Task: estimate the TM result for the neutral V_Zn defect (site 5 of 6) in Zn10Ni2Sc (space group P-1) (cell size N_atoms = 26).
Answer: density of states within about 0.4 eV of the Fermi level 0.438 states/eV per atom

Task: estimate the DFT (PBEsol) result for a neutral Sn-on-Si antisite (next to 1 Ge and 3 Sn) in Sn3Ge5Si4 (space group Cm) (36-atom cell, from the pure elements).
Answer: formation energy 0.3 eV